Computed values

1. CaFe2Cl8 (C2/c): r2SCAN+U+rVV10 formation energy -1.5 eV/atom
2. BaAu6Al4 (P1): DFT (r2SCAN) mean Bader charge (Ba) 1.37 e, mean Bader charge (Au) -1.42 e, mean Bader charge (Al) 1.79 e
3. BiCaKCl<sub>6</sub> (P-31c, trigonal): r2SCAN+rVV10 field gradient Vzz (Cl) 8.30 ×10²¹ V/m², field gradient's asymmetry (Cl) 0.50, quadrupole coupling size (Cl) 16.4 MHz, highest NQR line (Cl) 8.53 MHz
4. HfInAg<sub>3</sub>Te<sub>4</sub> (P-43m, cubic): hybrid DFT (HSE06) calculated least direct gap 2.07 eV, calculated band gap with spin-orbit coupling 2.04 eV, calculated least direct gap with spin-orbit coupling 2.04 eV